Simulation summary

Q: What does r²SCAN give for Al2Cu3Mg (P4/mmm)?
A: The ε2^inter(3 eV) is 11 and the ε2^inter(5 eV) is 5.0.

Task: estimate the r²SCAN result for AmB4O12Sc3 (C2).
Answer: formation energy from the elements -3.21 eV atom⁻¹

Task: estimate the HSE result for Br6NaScV (P-31c).
Answer: calculated Eg (direct) 3.23 eV

Q: What does r²SCAN give for HgPa3 (P4/mmm)?
A: The formation energy from the elements is -0.03 eV atom⁻¹.